Calculated properties

Al2InNSb2 (Cm) | LDA | ΔH_f -0.33 eV atom⁻¹